clean diamond(100) in the symmetric-dimer (2×1) structure, C atom (in C5H7O2; bonded to 2 O and 2 C) of reacted acetylacetone (enol) (split into C5H7O2 (on C) and H (on C)), surface coverage 0.99 nm⁻²
functional: HSE06 ΔSCF on r2SCAN+rVV10 geometries
remark: not checked against measurements; other products may be lower
C 1s binding energy shift vs. gas-phase acetylacetone (reference C bonded to O and 2 C, bond lengths to non-H atoms 1.25, 1.43 and 1.50 Å): 0.21 eV

bare (0001)-oriented β-Si$_{3}$N$_{4}$ surface, C atom (bonded to H and 2 C, and to N of the surface) of intact adsorbed RuCp2, surface coverage 0.67 nm⁻²
functional: HSE06 ΔSCF on r2SCAN+rVV10 geometries
remark: not checked against measurements; the surface is metastable, as it has a lower form; partly dissociated, with a bond stretched by over 18%
core-level C 1s binding-energy shift (relative to C bonded to H, 2 C and Ru in gaseous RuCp2): 1.27 eV

adsorbate-free Ru(0001), C atom (in C9H15Pt; bonded to H, 2 C and Pt, and to Ru of the surface; C-C 1.46 to 1.48 Å, C-Pt 2.42 Å, C-surface Ru 2.24 Å; one of 2 alike) of the adsorbed product of the step Pt(MeCp)Me3 → C9H15Pt* + H* (Pt(MeCp)Me3 dissociates at a C-H bond of the ring's methyl), surface coverage 0.99 nm⁻²
functional: RPBE ΔSCF on r2SCAN+rVV10 geometries
remark: not checked against measurements; the product may have lower forms
core-level C 1s binding-energy shift (relative to C bonded to H, 2 C and Pt in gaseous Pt(MeCp)Me3, C-C 1.43 Å, C-Pt 2.33 Å, after adding the adsorbate-free surface's work function): -0.40 eV

F/Si(100)-(2×1) (1 ML, one F per dimer atom), C atom (bonded to 3 H and Al; C-Al 1.95 Å) of intact adsorbed AlMe3, surface coverage 0.85 nm⁻²
functional: r2SCAN ΔSCF on r2SCAN+rVV10 geometries
remark: not checked against measurements; at best metastable, as a reacted form is lower
C 1s CLS (reference: C bonded to 3 H and Al in TMAl gas): -1.01 eV
C 1s core-electron binding-energy shift excluding final-state relaxation, relative to C coordinated by 3 H and Al in gas-phase AlMe₃: 0.04 eV
screening contribution to the C 1s CLS relative to gas-phase trimethylaluminum (C bonded to 3 H and Al): -1.05 eV

silanol-terminated SiO$_{2}$ (α-cristobalite, (101) face) with 4.9 single ≡Si–OH sites per nm², C atom (in C10H16, which has no bond to the surface; bonded to 3 C; one of 4 alike) of reacted Sr(C5Me5)2 (split into C10H15Sr (on O) and C10H16 (with H from the slab, with no bond to the surface)), surface coverage 0.61 nm⁻²
functional: HSE06 ΔSCF on r2SCAN+rVV10 geometries
remark: not checked against measurements; other products may be lower
core-level C 1s binding-energy shift (relative to C bonded to 3 C and Sr in gaseous Sr(C5Me5)2): 0.78 eV

hydroxylated monoclinic HfO$_{2}$($\bar{1}$11) surface (2.3 terminal OH/nm², 2.3 bridging OH/nm²), C atom (in C6H14O2Ti; bonded to H, O and 2 C; C-O 1.45 Å, C-C 1.52 Å) of the adsorbed product of the step O-H* + O-Ti(OiPr)3* → (O)2Ti(OiPr)2* + iPrOH (earlier: Ti(OiPr)4 binds at O-H and loses OiPr as iPrOH), surface coverage 0.76 nm⁻²
functional: r2SCAN ΔSCF on r2SCAN+rVV10 geometries
remark: not checked against measurements; the product may have lower forms
core-level C 1s binding-energy shift (relative to C bonded to H, O and 2 C in gaseous Ti(OiPr)4): -0.90 eV
initial-state part of the C 1s shift (relative to C bonded to H, O and 2 C in gaseous Ti(OiPr)4): 0.12 eV
final-state (screening) part of the C 1s shift (relative to C bonded to H, O and 2 C in gaseous Ti(OiPr)4): -1.02 eV

bare (010)-oriented β-Ga$_{2}$O$_{3}$ surface, C atom (in C4H10AlO; bonded to 3 H and Al) of reacted AlMe2(OiPr) (split into C4H10AlO (on Ga and O) and CH3 (on Ga)), surface coverage 0.73 nm⁻²
functional: r2SCAN ΔSCF on r2SCAN+rVV10 geometries
remark: not checked against measurements; the surface is metastable, as it has a lower form; other products may be lower
ΔBE(C 1s) vs. C bonded to 3 H and Al in AlMe2(OiPr)(g): -0.89 eV
initial-state part of the C 1s shift (relative to C bonded to 3 H and Al in gaseous AlMe2(OiPr)): 0.07 eV
ΔBE_fs of C 1s referenced to C bonded to 3 H and Al in gaseous Me2Al(OiPr): -0.96 eV

OH-terminated MgO(111) with a bridging OH density of 13.1 nm⁻², C atom (bonded to 3 H and Ga; one of 3 alike) of intact adsorbed GaMe3, surface coverage 1.09 nm⁻²
functional: r2SCAN ΔSCF on r2SCAN+rVV10 geometries
remark: not checked against measurements
C 1s core-level shift relative to C bonded to 3 H and Ga in gas-phase GaMe3: -2.73 eV
initial-state term of the C 1s core-level shift versus C with 3 H and Ga neighbours in GaMe3 vapour: -1.83 eV
ΔE$_{FS}$ for C 1s relative to C bonded to 3 H and Ga in gaseous GaMe3: -0.90 eV

SiO2 on 4H-SiC(11-20), C atom (bonded to 1 C at 1.51 Å and 3 Si at 1.96 to 1.99 Å; 1.6 Å from the defect's centre; 5.5 Å into the 4H-SiC from the interface) at a Si vacancy (charge +2; 6.8 Å into the 4H-SiC from the interface) in a stack
functional: HSE06 ΔSCF
remark: atoms' shifts narrowly missed their lab check; one small model of the interface; atoms move off their sites
C 1s CLS vs. the mean BE inside defect-free 4H-SiC: 1.86 eV

bare Cu(111), C atom (bonded to H, O and 2 C; C-O 1.42 Å, C-C 1.52 Å) of intact adsorbed Ti(OiPr)4, coverage 0.67 per nm²
functional: PBEsol ΔSCF on r2SCAN+rVV10 geometries
remark: not checked against measurements; the hole is probably overscreened in this small cell; a charge-transfer final state, so the main line may lie higher
core-level C 1s binding-energy shift (relative to C bonded to H, O and 2 C in gaseous Ti(OiPr)4, after adding the adsorbate-free surface's work function): 1.02 eV

amorphous InGaZnO$_{4}$ bearing 6.9 OH groups per square nanometer, C atom (bonded to 3 H and N; one of 8 alike) of intact adsorbed Ti(NMe2)4, surface coverage 0.86 nm⁻²
functional: HSE06 ΔSCF on r2SCAN+rVV10 geometries
remark: not checked against measurements; one small patch, and a learned potential made the glass; the surface is metastable, as it has a lower form
ΔBE(C 1s) referenced to C with 3 H neighbors and one N neighbor in gaseous Ti(NMe2)4, 8-atom average: -0.37 eV

hydroxylated anatase TiO$_{2}$(001) at a terminal OH coverage of 4.7 nm⁻², C atom (in C6H16N2Ti; bonded to 3 H and C; one of 2 alike) of the adsorbed product of the step O-H* + O-Ti(NEtMe)3* → (O)2Ti(NEtMe)2* + HNEtMe (earlier: Ti(NEtMe)4 binds at O-H and loses NEtMe as HNEtMe), surface coverage 0.78 nm⁻²
functional: HSE06 ΔSCF on r2SCAN+rVV10 geometries
remark: not checked against measurements; the real surface's full reconstruction is left out; the product may have lower forms
core-level C 1s binding-energy shift (relative to C bonded to 3 H and C in gaseous Ti(NEtMe)4): 0.29 eV

bare w-ZnO(10$\bar{1}$0), C atom (bonded to 3 H and O) of intact adsorbed MeOH, surface coverage 0.75 nm⁻²
functional: HSE06 ΔSCF on r2SCAN+rVV10 geometries
remark: not checked against measurements
C 1s binding energy shift relative to C bonded to 3 H and O in gas-phase methanol: -0.63 eV

pristine TiN (100) facet, C atom (bonded to 3 H and C; 4.3 Å above the adsorbate-free surface's top heavy atom) of intact adsorbed tBuCOOH, surface coverage 0.86 nm⁻²
functional: PBEsol ΔSCF on r2SCAN+rVV10 geometries
remark: not checked against measurements; at best metastable, as a reacted form is lower; the hole is probably overscreened in this small cell; a charge-transfer final state, so the main line may lie higher
core-level C 1s binding-energy shift (relative to C bonded to 3 H and C in gaseous tBuCOOH, a mean over 3 such atoms, after adding the adsorbate-free surface's work function): -1.76 eV

bare W(110), C atom (bonded to 2 H and 2 C) of intact adsorbed butanal, coverage 0.88 per nm²
functional: PBEsol ΔSCF on r2SCAN+rVV10 geometries
remark: not checked against measurements
core-level C 1s binding-energy shift (relative to C bonded to 2 H and 2 C in gaseous butanal, 1.52 and 1.52 Å from its heavy neighbours, after adding the adsorbate-free surface's work function): -1.00 eV

pristine AlN (10$\bar{1}$0) facet, C atom (bonded to O and Mo, and to N of the surface; C-O 1.29 Å, C-Mo 2.20 Å, C-surface N 1.44 Å) of intact adsorbed Mo(CO)6, surface coverage 1.08 nm⁻²
functional: r2SCAN ΔSCF on r2SCAN+rVV10 geometries
remark: not checked against measurements; a bond of the surface opens; less sure, as electrons probably drifted into a level that the hole pulls down
C 1s binding energy shift referenced to the C bonded to O and Mo in gas-phase hexacarbonylmolybdenum: -2.24 eV
final-state (screening) part of the C 1s shift (relative to C bonded to O and Mo in gaseous hexacarbonylmolybdenum): -1.94 eV

amorphous Al$_{2}$O$_{3}$ bearing 7.2 OH groups per square nanometer, C atom (in a molecule with no bond to the surface; bonded to H, 2 C and Pt; one of 4 alike) of intact adsorbed Pt(MeCp)Me3, surface coverage 0.90 nm⁻²
functional: PBEsol ΔSCF on r2SCAN+rVV10 geometries
remark: not checked against measurements; one small patch, and a learned potential made the glass; the surface is metastable, as it has a lower form
core-level C 1s binding-energy shift (relative to C bonded to H, 2 C and Pt in gaseous Pt(MeCp)Me3, a mean over 4 such atoms): -0.84 eV

bare Ge(100) in the p(2×2) buckled-dimer reconstruction, C atom (in C6H18N3Zr; bonded to 3 H and N; C-N 1.47 Å) of the adsorbed product of the step Zr(NMe2)4 → Zr(NMe2)3* + NMe2*, surface coverage 0.78 nm⁻²
functional: HSE06 ΔSCF on r2SCAN+rVV10 geometries
remark: not checked against measurements; the product may have lower forms
C 1s XPS binding-energy shift referenced to the 8-atom mean for C bonded to 3 H and N in gaseous Zr[N(CH3)2]4: 0.00 eV

OH-terminated m-ZrO$_{2}$($\bar{1}$11) (4.5 bridging OH nm⁻²), C atom (in C7H10NZr; bonded to 2 H, N and Zr) of the adsorbed product of the step O-Zr(C5H5)(NMe2)2* → O-Zr(C5H5)(NMeCH2)* + HNMe2 (earlier: ZrCp(NMe2)3 binds at O-H and loses NMe2 as HNMe2), surface coverage 0.75 nm⁻²
functional: r2SCAN ΔSCF on r2SCAN+rVV10 geometries
remark: not checked against measurements; the product may have lower forms
carbon 1s binding energy minus that of carbon bonded to 3 hydrogen atoms and one nitrogen atom in gaseous ZrCp(NMe2)3: -2.79 eV
initial-state part of the C 1s shift (relative to C bonded to 3 H and N in gaseous ZrCp(NMe2)3): -0.87 eV
final-state (screening) part of the C 1s shift relative to C bonded to 3 H and N in gaseous ZrCp(NMe2)3: -1.92 eV

clean C54-TiSi$_{2}$(001), C atom (in C6H18N3Ti; bonded to 3 H and N; 5.1 Å above the adsorbate-free surface's top heavy atom; one of 5 alike) of reacted TiCp(NMe2)3 (split into C6H18N3Ti (on Si and Ti) and C5H5 (on Ti)), surface coverage 0.64 nm⁻²
functional: r2SCAN ΔSCF on r2SCAN+rVV10 geometries
remark: not checked against measurements; the thin slab distorts; the surface is metastable, as it has a lower form; other products may be lower; the hole is probably overscreened in this small cell; a charge-transfer final state, so the main line may lie higher
core-level C 1s binding-energy shift (relative to C bonded to 3 H and N in gaseous TiCp(NMe2)3, after adding the adsorbate-free surface's work function): -0.91 eV
final-state (screening) part of the C 1s shift (relative to C bonded to 3 H and N in gaseous TiCp(NMe2)3, after adding the adsorbate-free surface's work function): -1.58 eV

adsorbate-free Mo(110), C atom (bonded to 3 H and C; one of 3 alike) of intact adsorbed (3-aminopropyl)triethoxysilane, surface coverage 0.65 nm⁻²
functional: PBEsol ΔSCF on r2SCAN+rVV10 geometries
remark: not checked against measurements; the hole is probably overscreened in this small cell
core-level C 1s binding-energy shift (relative to C bonded to 3 H and C in gaseous APTES, after adding the adsorbate-free surface's work function): -0.02 eV

TaN(100) (cubic, clean, distorted), C atom (bonded to H and 2 C, and to Ta of the surface; C-C 1.37 to 1.49 Å, C-surface Ta 2.78 Å; one of 2 alike) of intact adsorbed pyridine, surface coverage 0.65 nm⁻²
functional: RPBE ΔSCF on r2SCAN+rVV10 geometries
remark: not checked against measurements; the thin slab distorts; the surface is metastable, as it has a lower form; the slab is probably too thin, so it may be 0.4 eV off
core-level C 1s binding-energy shift (relative to C bonded to H and 2 C in gaseous pyridine, the lower in binding energy of 2 such, after adding the adsorbate-free surface's work function): -2.91 eV

pristine Cu$_{2}$O (111) facet, C atom (in C2H6Ga; bonded to 3 H and Ga; one of 2 alike) of reacted GaMe3 (split into C2H6Ga (on O) and CH3O (with O from the slab, with no bond to the surface)), surface coverage 0.81 nm⁻²
functional: PBEsol ΔSCF on r2SCAN+rVV10 geometries
remark: not checked against measurements; another termination may be more stable; the surface is metastable, as it has a lower form; includes a rearrangement of the slab; other products may be lower
C 1s core-level shift relative to C bonded to 3 H and Ga in gas-phase GaMe3: -0.90 eV

adsorbate-free Rh(111), C atom (bonded to 3 H and N; one of 8 alike) of intact adsorbed Hf(NMe2)4, surface coverage 1.01 nm⁻²
functional: r2SCAN ΔSCF on r2SCAN+rVV10 geometries
remark: not checked against measurements
core-level C 1s binding-energy shift (relative to C bonded to 3 H and N in gaseous Hf(NMe2)4, a mean over 8 such atoms, after adding the adsorbate-free surface's work function): -0.37 eV
initial-state part of the C 1s shift (relative to C bonded to 3 H and N in gaseous Hf(NMe2)4, a mean over 8 such atoms, after adding the adsorbate-free surface's work function): 1.96 eV
final-state (screening) part of the C 1s shift (relative to C bonded to 3 H and N in gaseous Hf(NMe2)4, a mean over 8 such atoms, after adding the adsorbate-free surface's work function): -2.33 eV